Simulation summary

Formula; Symmetry; Method; Formation energy from the elements [eV per atom]; expt.
BeH2B2O5; C2; r²SCAN; -2.15; -
NaLaFeO4; P4/nmm; r2SCAN+U+rVV10; -2.33; -
CaCdBi2; I4/mmm; r2SCAN+rVV10; -0.51; -
Np3Ru4In5; P4/mmm; GGA-PBE; 0.00; -
YOsIrB2; Fdd2; r²SCAN; -0.72; -
Ca2TiSiO6; P21/c; HSE06; -3.12; -
HfNiAl; Pnma; r²SCAN; -0.62; -
K2HgSnSe4; I-42m; r2SCAN+rVV10; -0.88; -
trigonal Te; P3121; GGA-PBE; 0.00; Te (amorphous): formation enthalpy = 2.7 kcal/mol (298 K, relative to crystalline Te)
SrEuSn2O6; Cmmm; r²SCAN; -2.45; -
CaY2SnO6; P-1; GGA-PBE; -2.91; -
La2TiO5; Pnma; r²SCAN; -3.68; -